DFT results

Compound, Symmetry, Case, Functional, Result
Cs2KCuF6, Fm-3m, -0.8% biaxial strain in the (111) plane, PBEsol+DMFT, computed E_g 4.88 eV
tetragonal Cu2InGaS4 (copper indium gallium sulfide), No. 82, +0.75% uniaxial strain along [110], DFT-LDA, atomic volume 19.1 Å3/atom